{"formula": "Mg2La3In4 intermetallic", "sg": "C2/m", "case": "(010) surface plane, thickness t = 9.9 Å", "xc": "SG4", "remark": "doubtful: it includes the strain energy of another functional's geometry", "γ_surf [J/m^2]": 1.0}
{"formula": "WP2", "sg": "Cmc21", "case": "Au substituting for W, 1 in 12", "xc": "r²SCAN+rVV10", "electronic density of states near the Fermi level (within about 0.4 eV) [states/eV per atom]": 0.210}
{"formula": "Mo3Ru5 intermetallic", "sg": "P-6m2", "case": "Fe at the Mo position (site 2 of 2), 8.33% Fe doping", "xc": "r²SCAN", "a [angstrom]": 2.735, "c-axis length [angstrom]": 17.43, "doped-site bond distance d_avg, averaged over the 12 nearest neighbours [angstrom]": 2.680, "relative change in volume per atom [%]": -1.116}
{"formula": "scandium palladium telluride (ScPd5Te)", "sg": "P4/mmm", "xc": "r²SCAN", "electronic density of states near the Fermi level (within about 0.4 eV) [states/eV per atom]": 0.355}
{"formula": "Pt7Cu2", "sg": "P-31m", "xc": "r²SCAN+rVV10", "electronic density of states near the Fermi level (within about 0.4 eV) [states/eV per atom]": 1.020}
{"formula": "Cl3INV", "sg": "P-1", "case": "2D sheet, layer count 2", "xc": "HISS", "ionisation energy [eV]": 7.7}
{"formula": "TiIrCoAl", "sg": "F-43m", "case": "Ru substituting for Ir, 1 in 8", "xc": "SevenNet-l3i5 (machine-learned potential)", "substitution energy [eV]": 0.3}
{"formula": "sodium copper zirconium fluoride (NaCuZr2F11)", "sg": "P-1", "xc": "HISS", "remark": "doubtful", "computed widest DOS gap near the Fermi level E_F [eV]": 6.551}
{"formula": "titanium vanadium oxide (TiVO3)", "sg": "R3c", "xc": "GGA-PBEsol", "remark": "not the ground state", "magnetic moment per atom [μ_B/atom]": 0.3}
{"formula": "HfZrGa2", "sg": "I-4m2", "case": "(001) surface, 10.1 Å film", "xc": "HSE", "remark": "doubtful: it includes the strain energy of another functional's geometry", "γ_surf [J/m^2]": 1.6}
{"formula": "SrMgZn intermetallic", "sg": "P31m", "case": "neutral missing Mg atom, 27-atom host supercell", "xc": "r²SCAN", "electronic density of states near the Fermi level (within about 0.4 eV) [states/eV per atom]": 0.737}
{"formula": "Ag2BaSe2SiTe2(110) surface", "sg": "Fmm2", "case": "thickness t = 7.3 Å", "xc": "HISS", "conduction band minimum below the vacuum level [eV]": 3.3}
{"formula": "VRh intermetallic", "sg": "Cmmm", "xc": "GGA-PBEsol", "formation energy [eV/atom]": -0.4}
{"formula": "Fe7GaN2", "sg": "Fm-3m", "case": "neutral N vacancy, 40-atom cell, from the pure elements", "xc": "GGA-PBEsol", "defect formation enthalpy ΔH_f [eV]": 1.4}
{"formula": "zinc aluminum telluride (Zn3Al2Te6)", "sg": "R3", "case": "neutral missing Al atom (site 2 of 2), 33-atom simulation cell, with respect to the elemental phases", "xc": "r²SCAN", "defect formation enthalpy ΔH_f [eV]": 3.6}
{"formula": "scandium aluminum oxide (Sc6Al2O)", "sg": "Fm-3m", "case": "(111) surface plane, thickness t = 15.2 Å", "xc": "r²SCAN", "work function φ [eV]": 3.9}
{"formula": "Co2IrNi3GeSi5", "sg": "Pmm2", "xc": "r²SCAN", "electronic density of states near the Fermi level (within about 0.4 eV) [states/eV per atom]": 0.317, "spin polarisation near the Fermi level [%]": -19.88, "max. atomic spin moment m_s [Bohr magnetons]": 0.697, "alloy formation enthalpy from the Pmm2 parent compounds Co3Ni3GeSi5 and Ir3Ni3GeSi5 [meV per atom]": 31.04}
{"formula": "TiSn2 intermetallic", "sg": "Fddd", "xc": "HSEsol", "computed E_g [eV]": 0.0}
{"formula": "MgHf2Ir3 intermetallic", "sg": "P4/mmm", "case": "(110) surface plane, thickness t = 8.9 Å", "xc": "r²SCAN+SOC", "work function φ [eV]": 4.5}
{"formula": "TiPdTe4", "sg": "P-3m1", "xc": "LDA", "electronic density of states near the Fermi level (within about 0.4 eV) [states/eV per atom]": 0.645}
{"formula": "cadmium tin telluride (Cd3SnTe4)", "sg": "Pm-3m", "xc": "GGA-PBEsol", "average volume per atom [Å3/atom]": 28}
{"formula": "ScZrRh6 intermetallic", "sg": "P4/mmm", "case": "neutral missing Rh atom (site 2 of 2), 32-atom simulation cell, with respect to the elemental phases", "xc": "N12", "remark": "doubtful: it includes the strain energy of another functional's geometry", "defect formation enthalpy ΔH_f [eV]": 2.4}
{"formula": "CuInO3", "sg": "R3m", "case": "(11-20) surface, 8.5 Å film", "xc": "GGA-PBEsol", "remark": "doubtful: the gap is so narrow that the bands may be crossed or inverted", "computed E_g [eV]": 0.1}
{"formula": "Pd2AuCu2 intermetallic", "sg": "Cmcm", "xc": "HSE", "electronic density of states near the Fermi level (within about 0.4 eV) [states/eV per atom]": 0.244}
{"formula": "ordered Sb2Se1.25S0.25Te1.5", "sg": "Cm", "xc": "rev-vdW-DF2", "average distance between Se and its 3 nearest neighbours [angstrom]": 2.848, "average distance between S and its 3 nearest neighbours [angstrom]": 2.722}
{"formula": "SrMn2F6", "sg": "C2/m", "case": "(010) surface, 4.1 Å film", "xc": "r²SCAN+rVV10", "remark": "not the ground state", "conduction band minimum below the vacuum level [eV]": 2.4}
{"formula": "ordered BeHg0.5Zn0.5Te1.25Se0.75", "sg": "Cm", "xc": "GGA-PBEsol", "electron band mass [m_0]": 0.10}
{"formula": "AuInSn2 intermetallic", "sg": "R3m", "xc": "rMS-RPBEl", "electronic density of states near the Fermi level (within about 0.2 eV) [states/eV per atom]": 0.400, "average Fermi velocity [10⁵ m/s]": 9.336}
{"formula": "barium copper oxide (Ba2Cu3O5)", "sg": "Immm", "case": "(010) surface plane, thickness t = 3.9 Å", "xc": "r²SCAN+rVV10", "electronic density of states near the Fermi level (within about 0.2 eV) [states/eV per atom]": 0.212}
{"formula": "rhombohedral N3Na(10-10) surface", "case": "thickness t = 6.3 Å", "xc": "HSE", "ionisation energy [eV]": 5.9}
{"formula": "RbLi2AcBi2 intermetallic", "sg": "P-3m1", "case": "(11-20) surface plane, thickness t = 9.8 Å", "xc": "GGA-PBEsol", "γ_surf [J/m^2]": 0.5}
{"formula": "beryllium zinc telluride (BeZn2Te3)", "sg": "Imm2", "case": "(100) surface plane, thickness t = 4.2 Å", "xc": "PBEsol+D3", "remark": "doubtful: it includes the strain energy of another functional's geometry", "γ_surf [J/m^2]": 0.5}